Simulation summary

[r2SCAN] Ba₂ZnF₆ (space group I4/mmm): enthalpy of formation = -3.7 eV atom⁻¹
[r2SCAN+U] Ni₂F₅ (space group C2/c): enthalpy of formation = -1.9 eV atom⁻¹
[r2SCAN] ThMn2CuGe (space group I4mm): enthalpy of formation = -0.4 eV atom⁻¹
[r2SCAN+rVV10] MoNS (space group R-3m): enthalpy of formation = -0.5 eV atom⁻¹
[r2SCAN] CaTiN₂ (space group R-3m): enthalpy of formation = -1.6 eV atom⁻¹
[r2SCAN] Ag2PdCl5 (space group P-1): enthalpy of formation = -0.6 eV atom⁻¹
[r2SCAN+rVV10] BaSrAl₈Te₁₄ (space group C2): enthalpy of formation = -0.7 eV atom⁻¹
[r2SCAN] ZrIr (space group Cmcm): enthalpy of formation = -0.9 eV atom⁻¹
[PBE] B₃O₄Cl (space group I4₁): enthalpy of formation = -2.1 eV atom⁻¹
[PBE] HfCu (space group P2₁/m): enthalpy of formation = -0.1 eV atom⁻¹
[r2SCAN] LiPb₃ (space group Pm-3m): enthalpy of formation = -0.1 eV atom⁻¹
[PBE] KPd₄B₄ (space group I4/m): enthalpy of formation = 0.0 eV atom⁻¹